DFT results

crystal; symmetry; functional; result
tetragonal VAgLi₂S₄; #111; r2SCAN+rVV10; "electrons per atom (filled shells, Ag 4d) 9.7; band centre from the valence band top (filled shells, Ag 4d) -3.45 eV; electrons per atom (filled shells, V 3d) 3.8; band centre from the valence band top (filled shells, V 3d) -2.65 eV; electrons per atom (filled shells, S 3p) 4.8; band centre from the valence band top (filled shells, S 3p) -2.31 eV"
monoclinic AcLa₂K₃Se₆; #12; r2SCAN+rVV10; "electrons per atom (filled shells, K 3p) 6.0; band centre from the valence band top (filled shells, K 3p) -12.71 eV; electrons per atom (filled shells, La 5d) 1.7; electrons per atom (filled shells, La 4f) 0.2; band centre from the valence band top (filled shells, La 4f) -0.54 eV; electrons per atom (filled shells, Ac 6d) 1.8"
monoclinic W₂Tl₂O₇; #14; DFT-r2SCAN; "electrons per atom (filled shells, Tl 6s) 1.8; band centre from the valence band top (filled shells, Tl 6s) -2.88 eV; electrons per atom (filled shells, Tl 6p) 0.5; band centre from the valence band top (filled shells, Tl 6p) -3.46 eV; electrons per atom (filled shells, W 5d) 3.1; band centre from the valence band top (filled shells, W 5d) -4.72 eV"
orthorhombic TiHf₂N; #71; DFT-r2SCAN; "electrons per atom (filled shells, Hf 5d) 2.9; band centre from the Fermi level (filled shells, Hf 5d) -1.95 eV; electrons per atom (filled shells, Ti 3d) 2.7; band centre from the Fermi level (filled shells, Ti 3d) -1.85 eV; electrons per atom (filled shells, N 2p) 4.1; band centre from the Fermi level (filled shells, N 2p) -5.55 eV"
cubic Co₄Sr₃Si₄; #217; DFT-r2SCAN; "electrons per atom (filled shells, Co 3d) 8.0; band centre from the Fermi level (filled shells, Co 3d) -1.76 eV; electrons per atom (filled shells, Si 3p) 3.4; band centre from the Fermi level (filled shells, Si 3p) -2.63 eV"
Nb2VB6; P6/mmm; DFT-r2SCAN; "electrons per atom (filled shells, Nb 4d) 4.1; band centre from the Fermi level (filled shells, Nb 4d) -4.57 eV; electrons per atom (filled shells, V 3d) 3.9; band centre from the Fermi level (filled shells, V 3d) -3.37 eV; electrons per atom (filled shells, B 2p) 2.5; band centre from the Fermi level (filled shells, B 2p) -6.25 eV"
Tl2PbCu(NO2)6; Fmmm; r2SCAN+U; "electrons per atom (filled shells, Tl 6s) 1.9; band centre from the valence band top (filled shells, Tl 6s) -4.07 eV; electrons per atom (filled shells, Tl 6p) 0.4; band centre from the valence band top (filled shells, Tl 6p) -5.79 eV; electrons per atom (filled shells, Pb 6s) 2.0; band centre from the valence band top (filled shells, Pb 6s) -6.14 eV"
tetragonal FeMnSrAs₂; #119; DFT-r2SCAN; "electrons per atom (filled shells, As 4p) 4.4; band centre from the Fermi level (filled shells, As 4p) -3.20 eV"
Sm7VO4Se8; Pbam; DFT-r2SCAN; "electrons per atom (filled shells, Se 4p) 4.7; band centre from the valence band top (filled shells, Se 4p) -2.54 eV"
orthorhombic Ga₆RhTi₅; #71; DFT-r2SCAN; "electrons per atom (filled shells, Ti 3d) 2.9; band centre from the Fermi level (filled shells, Ti 3d) -1.62 eV; electrons per atom (filled shells, Rh 4d) 8.3; band centre from the Fermi level (filled shells, Rh 4d) -2.81 eV; electrons per atom (filled shells, Ga 4s) 1.1; band centre from the Fermi level (filled shells, Ga 4s) -7.15 eV"
orthorhombic Ba₈As₂P₃; #65; r2SCAN+rVV10; "electrons per atom (filled shells, Ba 5p) 6.0; band centre from the Fermi level (filled shells, Ba 5p) -14.27 eV; electrons per atom (filled shells, As 4s) 1.8; band centre from the Fermi level (filled shells, As 4s) -9.89 eV; electrons per atom (filled shells, As 4p) 4.9; band centre from the Fermi level (filled shells, As 4p) -1.95 eV"
hexagonal Zn₂Rh₃Mg₃B; #189; DFT-r2SCAN; "electrons per atom (filled shells, Rh 4d) 8.6; band centre from the Fermi level (filled shells, Rh 4d) -2.70 eV; electrons per atom (filled shells, Zn 3d) 10; band centre from the Fermi level (filled shells, Zn 3d) -7.75 eV; electrons per atom (filled shells, B 2p) 2.6; band centre from the Fermi level (filled shells, B 2p) -4.27 eV"